Ga4Ir3PtSr2 (P-4m2, No. 115), lithium on the gallium site (site 1 of 3), 1 in 16 by DFT (r2SCAN) -> lattice parameter a 4.288 Å, c-axis lattice parameter 10.36 Å, mean dopant–neighbour distance over the 4 closest atoms 2.603 Å, relative variation of the volume per atom -0.239 %
Cu3MgO4 (Cmmm, No. 65) by DFT (r2SCAN) -> mass density 5.962 g/cc, average nearest-neighbour interatomic distance 1.996 Å, lattice parameter a 5.620 Å, c-axis lattice parameter 2.832 Å
V2SnPt2Se10 (Cm) by r²SCAN+D3(BJ) -> average layer spacing d_avg 5.650 Å
MgScTiS4 (Imma), Sn substituting for Ti, 1 in 4 by DFT (r2SCAN) -> substitution energy 2.88 eV